r2SCAN+D3(BJ) predicts that Y3H3I2ClBr3 [Cm, monoclinic] has a min. optical phonon freq. at Γ (imag. as negative) of 84.84 1/cm.

PET-OMat-S (machine-learned potential) predicts that M'-TaGdO4 (ε_biax = -2% in the (001) plane) has a min. optical phonon freq. at Γ (imag. as negative) of 104.5 1/cm.